Simulation summary

## ordered Na2AlScTe1.5Se2.5 (Cm, #8)
PET-OMat-S (machine-learned potential) results
arithmetic mean of the Voigt and Reuss shear moduli: 20.99 GPa
VRH Young's modulus: 52.99 GPa
highest Gamma-point phonon wavenumber of the calculated cell: 315.2 cm-1
energy relative to the composition-weighted average of Na2AlScTe4 and Na2AlScSe4 in their P2/m forms: 20.30 meV per atom
polycrystalline Poisson's ratio ν (Hill average): 0.262
longitudinal wave speed c_L in a polycrystal: 3.940 km/s